ωB97M(2)//PBE0-D3(BJ) predicts that the gas-phase reaction WBr5 + SiH4 → WHBr4 + SiH3Br (remark: not checked against measurements; spin-orbit coupling is treated only roughly) has an enthalpy of activation at 298 K (one step, relative to separated reactants) of 58.2 kJ/mol.